DFT results

Rb2CeMnO4 (P2/m, monoclinic); r2SCAN+U; Ce–O nearest-neighbor distance: 2.20 angstrom; Mn–O nearest-neighbor distance: 2.26 angstrom; Rb–O nearest-neighbor distance: 2.84 angstrom